Simulation summary

At the PW91 level, substitutional Hg on the Al site (next to 6 Al and 6 Nb) in Ti3Nb3Al2C4 (P3m1) (25% Hg) shows an electronic DOS in a window of about ±0.4 eV centered on the Fermi energy of 0.367 states/eV per atom. At the DFT-LDA level, substitutional Sc on the Y site in La3YAs4 (I4/mmm) (1 in 4) shows an electronic DOS in a window of about ±0.4 eV centered on the Fermi energy of 0.168 states/eV per atom. At the DFT (PBEsol) level, Fe3Ag (Pm-3m) shows an electronic DOS in a window of about ±0.4 eV centered on the Fermi energy of 0.993 states/eV per atom, a spin polarization near E_F of -50.46 % and a largest local magnetic moment (spin contribution) of 2.577 μ_B. At the DFT (PBE) level, D023 HfAl3 (remark: doubtful: it relaxed to a cell whose proportions differ from the given one's by over 8%) shows an electronic DOS in a window of about ±0.4 eV centered on the Fermi energy of 0.265 states/eV per atom.